{"formula": "(101)-oriented alpha-cristobalite SiO2 with 4.9 Q3 Si-OH surface sites per nm²", "case": "band of the antisymmetric deformation of CH3 bonded to Si (4 modes per cell) at the reacting site after the step O-H* + SiMe3(OMe) → O-SiMe2(OMe)* + CH4, 1.6 nm² cell", "xc": "rev-vdW-DF2", "remark": "such values missed their lab check in r2SCAN+rVV10; the product may have lower forms", "intensity-weighted average harmonic wavenumber [cm^-1]": 1404}